DFT results

1. Co8Ir [#139], (001) surface, 7.0 Å thick film: r²SCAN density of states within about 0.2 eV of the Fermi level 0.746 states/eV per atom, spin polarisation near the Fermi level -62.85 %, largest spin moment on one atom 2.061 μB
2. Cs2RuCl6 (cesium hexachlororuthenate(IV)) [#225], (110) surface, 7.2 Å thick film: HSE06 electron affinity 5.14 eV
3. Ti4CO5 [#12], (100) surface, 6.1 Å thick film: LDA+U (remark: doubtful: it includes the strain energy of another functional's geometry) surface energy 0.95 J/m2
4. Cu4CdHgSn2Te8 [Amm2]: SG4 formation energy -0.12 eV/atom
5. 2H β-CuCNS, palladium at the copper position, 1 of 8 replaced: PBEsol+U (remark: doubtful) net spin moment of the cell 0.218 μB, largest spin moment on one atom 0.093 μB
6. GaZnAgSe3 [#8], (010) surface, 4.0 Å thick film: r²SCAN ionization energy 5.76 eV
7. NiCoSi [#62], chromium at the silicon position, 1 of 8 replaced: PBEsol lattice constant a 4.868 Å, lattice constant b 3.657 Å, lattice constant c 7.041 Å, mean distance from the doped site to its 10 nearest neighbours 2.394 Å, change in volume per atom 0.017 %
8. SrBeF4 (strontium fluoroberyllate) [#14], copper at the beryllium position, 1 of 8 replaced: MACE-MPA-0 (machine-learned potential) substitution energy 6.13 eV
9. GeS2 (germanium disulfide) [#137]: GW (G₀W₀@PBEsol) calculated widest gap near the Fermi level 2.459 eV, calculated gap between filled and empty levels 2.459 eV; vs measured: GeS2 (amorphous, glass): optical gap 3.2 eV (approximate)
10. AuMoV2 [#123], (110) surface, 6.6 Å thick film: r²SCAN mean distance to the nearest neighbour 2.570 Å, distance between the film's outermost nuclei 4.385 Å, shortest distance between two atoms 2.503 Å
11. CrInCs2I6 [#225], (110) surface, 16.6 Å thick film: HSE06 (remark: not the ground state) electron affinity 4.77 eV
12. FeCaBa2O6 [#225], neutral vacant barium site, 30 atoms per supercell: r²SCAN mean outward shift of the defect site's first shell of neighbours 0.044 Å, largest shift of a host atom 0.095 Å